DFT results

crystal; space group; system; method; remark; result
CsGaSe₂; C2/c; -; SOGGA; -; minimum optical phonon frequency ω_min at the Γ point (imaginary modes negative) 26.53 cm-1
CrCu5; Cmmm; -; PET-OMat-S (machine-learned potential); -; minimum optical phonon frequency ω_min at the Γ point (imaginary modes negative) 145.2 cm-1
InPd₃; Fm-3m; -; PET-OMat-S (machine-learned potential); -; minimum optical phonon frequency ω_min at the Γ point (imaginary modes negative) 121.3 cm-1
Co₂OS; Pmmn; -; CHGNet 0.3.0 (machine-learned potential); doubtful: it relaxed to a cell whose proportions differ from the given one's by over 8%; minimum optical phonon frequency ω_min at the Γ point (imaginary modes negative) -48.28 cm-1
Cd₇S₃Te₄; R3m; -; SevenNet-0 (machine-learned potential); -; minimum optical phonon frequency ω_min at the Γ point (imaginary modes negative) 15.82 cm-1
CuMg₃O₄; R-3m; -; SevenNet-0 (machine-learned potential); -; minimum optical phonon frequency ω_min at the Γ point (imaginary modes negative) -93.74 cm-1
MgPd3Cu2; P-3m1; -; DFT-PBEsol; -; "minimum optical phonon frequency ω_min at the Γ point (imaginary modes negative) 96.62 cm-1; R(589 nm) 63.90 %; refractive index at a wavelength of 589 nm 2.260; extinction coefficient k at 589 nm 3.797; extinction coefficient k at 193 nm 1.421"
GdGePt₃; P4mm; -; DFT-HSE06; -; minimum optical phonon frequency ω_min at the Γ point (imaginary modes negative) 71.90 cm-1
ordered Mg₀.₅Zn₀.₅Se; P-6m2; uniaxial strain ∥ [0001]: +3%; DFT-PBEsol; -; minimum optical phonon frequency ω_min at the Γ point (imaginary modes negative) -125.8 cm-1
CaB2GeO6; R-3; -; MACE-MPA-0 (machine-learned potential); -; minimum optical phonon frequency ω_min at the Γ point (imaginary modes negative) 171.0 cm-1
GaPbRh₂Y; P4/nmm; -; DFT-PBEsol; -; minimum optical phonon frequency ω_min at the Γ point (imaginary modes negative) 38.89 cm-1
AlNi₄U; F-43m; biaxially strained by +3% in the (001) plane; DFT-PBEsol; -; minimum optical phonon frequency ω_min at the Γ point (imaginary modes negative) -53.42 cm-1
MnO₆Pb₂Pt; R-3; -; PET-OMat-S (machine-learned potential); -; minimum optical phonon frequency ω_min at the Γ point (imaginary modes negative) 15.14 cm-1
Ga₄HfLa₂Sc; P4/mmm; -; PET-OMAD-S (machine-learned potential); -; minimum optical phonon frequency ω_min at the Γ point (imaginary modes negative) 25.87 cm-1
C₃SiTa₃Zr; R3m; -; MACE-MPA-0 (machine-learned potential); -; minimum optical phonon frequency ω_min at the Γ point (imaginary modes negative) 62.38 cm-1
Mn6S4SeTe; Cm; -; PET-OMat-S (machine-learned potential); not the ground state; minimum optical phonon frequency ω_min at the Γ point (imaginary modes negative) 32.52 cm-1